First-principles data

Q: What does HSE06 + SOC give for the In<sub>0.125</sub>Ga<sub>0.875</sub>As<sub>0.1875</sub>Sb<sub>0.8125</sub>/CdSTe (25% Te) interface grown on InAs(110) (remark: this method failed a lab check: barrier for electrons)?
A: The CBM of CdS<sub>0.75</sub>Te<sub>0.25</sub> relative to In<sub>0.125</sub>Ga<sub>0.875</sub>As<sub>0.1875</sub>Sb<sub>0.8125</sub> is -0.292 eV.

Q: What does DFT-r2SCAN give for the Zr<sub>3</sub>Ga<sub>2</sub>/diamond(001) interface?
A: The γ<sub>int</sub> is 3.12 J m-2.

Task: estimate the r2SCAN+rVV10 with HSE06 band edges result for the Mo<sub>0.5</sub>W<sub>0.5</sub>Te<sub>2</sub>/In2Se3-oct vdW heterojunction (remark: unreliable, as it has next to no gap; this method failed a lab check: barrier for holes).
Answer: VBM of In<sub>2</sub>Se<sub>3</sub>-oct relative to Mo<sub>0.5</sub>W<sub>0.5</sub>Te<sub>2</sub> -1.695 eV

Task: estimate the r2SCAN with HSE06 band edges result for the Ta<sub>2</sub>Ni/AlN(000-1) interface (remark: this method failed its lab check).
Answer: n-type Schottky barrier height 2.37 eV and p-type Schottky barrier height 3.24 eV

Q: What does r2SCAN+rVV10 with HSE06 band edges give for SiO<sub>2</sub>(101) [P4<sub>1</sub>2<sub>1</sub>2] contacted by Rh(111) (remark: this method failed a lab check: a barrier's change between two metals on one substrate)?
A: The n-type Schottky barrier height is 3.63 eV and the p-type Schottky barrier height is 3.92 eV.

Task: estimate the r2SCAN+rVV10 result for hexagonal NbN(10-10)/Y<sub>2</sub>Ge<sub>2</sub>O<sub>7</sub>(100).
Answer: shortest film–substrate distance 1.88 Å and dipole-induced potential shift at the interface 0.75 eV

Task: estimate the r2SCAN+rVV10 result for R3c LiTaO3(11-20) on Fm-3m NiSi2(110) (remark: this method missed its lab check).
Answer: film-normal component of the film material's bulk static dielectric tensor 37.6 and clamped-ion bulk permittivity of the film material in the film thickness direction 4.67

Q: What does r2SCAN+rVV10 with HSE06 band edges give for the Cu(111)/WS<sub>2</sub> monolayer junction (remark: this method failed a lab check: a barrier's change between two contacts, against spectra)?
A: The n-type Schottky barrier height is 0.548 eV and the p-type Schottky barrier height is 1.518 eV.

Q: What does r2SCAN+rVV10 give for Ni(001) on ZrO2(110) (polar orthorhombic hafnia structure) (remark: this method failed a lab check: a work of adhesion's change between two substrates)?
A: The ideal work of separation is 2.07 J m-2, the W<sub>ad</sub> (capped at 2γ_metal) is 2.07 J m-2 and the contact angle θ is 107 °.
Experiment gives Ni on ZrO2 a work of adhesion of 0.9 J/m² (liquid metal).

Task: estimate the r2SCAN+rVV10 result for Ta<sub>2</sub>B(001)/CoPt(001).
Answer: ideal work of separation 6.09 J m-2, shortest film–substrate distance 2.69 Å and interfacial contact potential -0.37 eV

Q: What does DFT-HSE06 give for SiGe(110) with a Ga<sub>2</sub>AsP(112) [zincblende (110)] overlayer, coincidence cell 2 (remark: not checked against measurements)?
A: The VBM of Ga<sub>2</sub>AsP relative to SiGe is -0.52 eV and the CBM of Ga<sub>2</sub>AsP relative to SiGe is 0.22 eV.

Task: estimate the r2SCAN with HSE06 band edges result for a largely disordered Ru<sub>3</sub>Lu gate electrode on amorphous HfO<sub>2</sub>, with 2 interfacial O atoms per nm² (remark: a learned potential made the glass; doubtful).
Answer: p-type Schottky barrier height 3.955 eV

Q: What does r2SCAN with HSE06 band edges give for Ta2AlC on ZnO(10-10) (remark: this method failed its lab check)?
A: The n-type Schottky barrier height is -0.29 eV and the p-type Schottky barrier height is 2.79 eV.

Task: estimate the r2SCAN+rVV10 result for CaZrO<sub>3</sub>(010)/Pt(100) (remark: this method missed its lab check).
Answer: out-of-plane high-frequency dielectric constant of the film 4.23

Task: estimate the r2SCAN+rVV10 with HSE06 band edges result for Cu<sub>2</sub>MgSiS<sub>4</sub>(110) with a PtO<sub>2</sub>(110) overlayer.
Answer: VBM of PtO<sub>2</sub> relative to Cu<sub>2</sub>MgSiS<sub>4</sub> -0.35 eV and CBM of PtO<sub>2</sub> relative to Cu<sub>2</sub>MgSiS<sub>4</sub> -1.35 eV

Q: What does r2SCAN+rVV10 give for the AuAl<sub>2</sub>(111)/GeSe monolayer junction (remark: the sheet didn't stay whole)?
A: The unrelaxed work of adhesion is 1.192 J m-2, the interfacial separation d<sub>int</sub> is 2.423 Å, the work function Φ of the contact is 4.458 eV and the change in vacuum level upon adsorption of the 2D material is -0.008 eV.

Q: What does r2SCAN+rVV10 give for a Ti(0001)/TiSi(210) (FeB structure) stack (remark: this method failed its lab check)?
A: The ideal work of separation is 3.89 J m-2, the W<sub>ad</sub> (capped at 2γ_metal) is 3.89 J m-2 and the contact angle θ is 52 °.

Task: estimate the DFT-r2SCAN result for the Ru<sub>2</sub>Si/Si(110) interface, with Sr segregated at the interface.
Answer: γ<sub>int</sub> -0.36 J m-2

Task: estimate the r2SCAN+rVV10 with HSE06 band edges result for the RuO<sub>2</sub>(110)/Bi<sub>2</sub>Se<sub>3</sub> monolayer junction (remark: this method failed a lab check: a barrier's change between two contacts, against spectra).
Answer: p-type Schottky barrier height 0.982 eV

Task: estimate the r2SCAN+rVV10 result for TiGe<sub>2</sub>(111)/AlN(10-10) (remark: this method failed a lab check: work of separation).
Answer: ideal work of separation 1.41 J m-2

Q: What does r2SCAN+rVV10 give for TiAl<sub>3</sub>(101)/Rb<sub>2</sub>SnCl<sub>6</sub>(111)?
A: The shortest film–substrate distance is 2.30 Å and the dipole-induced potential shift at the interface is 0.83 eV.

Task: estimate the r2SCAN+rVV10 result for Pt<sub>2</sub>Ge<sub>3</sub>(001)/KErS<sub>2</sub>(0001).
Answer: shortest film–substrate distance 3.32 Å and dipole-induced potential shift at the interface 2.68 eV

Task: estimate the r2SCAN+rVV10 with HSE06 band edges result for ScTaO<sub>4</sub>(110) with a rhombohedral GeTe(11-20) overlayer.
Answer: VBM of GeTe relative to ScTaO<sub>4</sub> 4.08 eV and CBM of GeTe relative to ScTaO<sub>4</sub> -1.01 eV

Task: estimate the r2SCAN+rVV10 result for HfS<sub>3</sub>(001)/PbTe(100).
Answer: ideal work of separation 0.33 J m-2, shortest film–substrate distance 3.49 Å and dipole-induced potential shift at the interface 0.01 eV